{"formula": "rock-salt GaAs", "sg": "Fm-3m", "xc": "GGA-PBE", "K_0 [GPa]": 71, "measured": "GaAs (cubic, F-43m): bulk modulus = 75 GPa"}
{"formula": "Ag3CuI4", "sg": "P-43m, cubic", "case": "biaxially strained by +1.6% in the (110) plane", "xc": "HSE03", "remark": "doubtful: it includes the strain energy of another functional's geometry", "total energy per atom referenced to zero strain [meV/atom]": 1.675}
{"formula": "CKPTi2", "sg": "P4mm, tetragonal", "case": "biaxially strained by -2.25% in the (110) plane", "xc": "GGA-PBEsol", "remark": "doubtful", "density of electronic states g(E) within roughly 0.2 eV on either side of the Fermi level [states/eV per atom]": 0.342}
{"formula": "Cl2F2PbSn", "sg": "P4mm, tetragonal", "xc": "LDA", "m_e* [mₑ]": 0.40}